DFT results

InSb:Cd (F-43m, N_Cd = 2.3×10²⁰ cm⁻³, 1.56% of In sites), periodically repeated neutral impurities, r2SCAN+rVV10 lattice of the pure host
functional: r2SCAN meta-GGA
remark: the same calculation in HSE06 missed its lab check
SOC correction to m*_opt for the undoped host with rigid bands filled to the same hole density: 20 %